{"formula": "orthorhombic HfO8Ti2V", "sg": "Cmm2", "xc": "LAK", "calculated E_g [eV]": 0.5}